Computed values

BaCu2Ge3O9·H2O in Cmcm, No. 63 was studied in r²SCAN, where its elastic constant (C11) equals 227 GPa, its elastic constant (C12) equals 59.8 GPa, its elastic constant (C13) equals 71.9 GPa, its elastic constant (C22) equals 119 GPa, its elastic constant (C23) equals 56.3 GPa and its elastic constant (C33) equals 184 GPa.
Within r²SCAN, Sr2IrPtIn4 in Amm2, No. 38 is found to have an elastic constant (C11) of 101 GPa, an elastic constant (C12) of 69.1 GPa, an elastic constant (C13) of 32.7 GPa, an elastic constant (C22) of 113 GPa, an elastic constant (C23) of 40.1 GPa and an elastic constant (C33) of 72.6 GPa.
Within r²SCAN, LaPt5Sb in R-3 (remark: elastically unstable) is found to have an elastic constant (C15) of 6.1 GPa.
Within r²SCAN, ScPdAuAl in F-43m is found to have an elastic constant (C11) of 159 GPa, an elastic constant (C12) of 122 GPa and an elastic constant (C44) of 28.8 GPa.